Computed values

Calculations on ordered Mg₀.₂₅Zn₀.₇₅Ag (space group Pmm2) with r2SCAN meta-GGA yield an Ag 4d contribution to N(E_F) in states per eV per Ag atom of 0.036 and a Zn 3d contribution to N(E_F) in states per eV per Zn atom of 0.004. With r2SCAN meta-GGA, we obtain for the Gd-Ni compound GdNi₅ (space group P6/mmm) a d ln μ/d ln V of the magnetic moment μ of 0.41 and a modulus of hydrostatic compression of 162 GPa.